Simulation summary

NaCl-type CdSe, (110) slab, 4.0 Å film by RPBE -> theoretical lowest direct band-gap energy E_dir 0.958 eV; vs experimental value: bulk CdSe (α, P63mc): band gap = 1.74 eV (298 K)
IrTiO4 [Pmmm, No. 47], neutral vacant Ti site (Va_Ti) (site 1 of 2), 24-atom cell by PBE (remark: doubtful) -> N(E) within ~0.4 eV of E_F 0.548 states/eV per atom